Computed values

hybrid DFT (HSE06) run on interstitial C defect in the near-interface region of a SiO2/4H-SiC(11-20) stack, 1.3 Å into the amorphous SiO2 from interface 2, bonded to 1 C + 1 H + 1 O + 1 Si at charge +2, bonded to 1 O + 2 Si at charge -2 (remark: one site in one model; the defect moves or rebonds away from this site; this method missed its lab check) finished: Fermi level above the 4H-SiC VBM at which charge states +2 and 0 have equal formation energy = 0.77 eV, EC − E(+2/0) for 4H-SiC = 2.36 eV, ε(+2/0) − E_VBM, a-SiO2 = 2.91 eV, energy from the +2/0 transition level up to the amorphous SiO2 CBM = 4.56 eV